According to DFT-PBEsol, a LaYSc₂O₆(010) slab (space group Cm) (film 6.9 angstroms in thickness) has a computed smallest direct gap of 2.805 eV.

At the SevenNet-0 (machine-learned potential) level, NaAgRe₂O₈ (space group I4̄) shows a transverse speed of sound in a polycrystal of 1.212 km/s and an elastic Debye temperature of 165.1 K.

At the EAM (force field) level, a TiCo(110) slab (space group Pm3̄m) (film 8.3 angstroms in thickness) shows a surface energy of 1.7 J/m².

At the PET-OMat-S+D3(BJ) (machine-learned potential) level, ordered Hg₀.₅Cd₀.₅S (space group P6₃mc) shows a volume of 26 Å³ per atom.

According to optB88-vdW, a neutral Ta vacancy defect (Vac_Ta) (site 1 of 3) in Ta₃Al₅ (space group P4/mmm) (32-atom simulation cell) has a density of states within about 0.4 eV of the Fermi level of 0.505 states/eV per atom.

At the DFT-PBE level, the (11-20) surface of layered hexagonal AlN (space group P63/mmc) (13.2 Å film) (remark: doubtful: it includes the strain energy of another functional's geometry) shows a surface energy of 2.0 J/m².

At the PBE+D3(BJ) level, Sb substituting for Bi (site 1 of 2) in Bi3Se4 (space group R-3m) (1 in 12) shows a substitution energy of 0.3 eV.

According to DFT-r2SCAN, a sheet of TiSn₂S₆ (space group C2/m) (1 layer thick) has a computed smallest direct gap of 1.239 eV.

According to revTPSS, Pd2Sb2TeSe (space group P21) (remark: doubtful: it includes the strain energy of another functional's geometry) has an energy of formation of -0.4 eV per atom.

At the optB88-vdW level, Fe₄Mn₃Pt (space group P4/mmm) shows a net moment of 1.8 μB per atom.

At the DFT-HSE06 level, Ga substituting for Sn in SnPS3 (space group R-3) (1 in 6) shows a computed widest gap near the Fermi level of 0.642 eV, a computed gap between filled and empty levels of 0.454 eV, a net spin moment of the cell of 1 μB and a largest spin moment on one atom of 0.323 μB.

According to DFT (LDA), TiReFeCo (space group P4mm) has a lowest optical phonon at the zone centre (negative if imaginary) of 155.8 cm⁻¹.

According to PET-OMat-S (machine-learned potential), a Cr-for-Ti substitution (Cr_Ti) (site 2 of 4) in Ti₆CN₅ (space group P2/m) (1 in every 12 substituted) has a substitution energy of 2.8 eV.

According to DFT-r2SCAN, an O-for-N substitution (O_N) (site 2 of 4) in Ga₅AlN₄As₂ (space group P3m1) (1 in every 12 substituted) has a lattice constant a of 3.457 Å, a lattice constant c of 17.19 Å, a mean distance from the doped site to its 4 nearest neighbours of 2.118 Å and a change in volume per atom of 1.060 %.

According to PBE+D2, a CaFeCoP₂(100) slab (space group I4̄m2) (film 3.8 angstroms in thickness) (remark: doubtful) has a work function of 4.1 eV.

According to WC, a tetragonal rutile vanadium(IV) oxide(001) slab (film 7.1 angstroms in thickness) has a density of states within about 0.2 eV of the Fermi level of 0.463 states/eV per atom, a spin polarisation near the Fermi level of 91.44 % and a largest spin moment on one atom of 0.724 μB.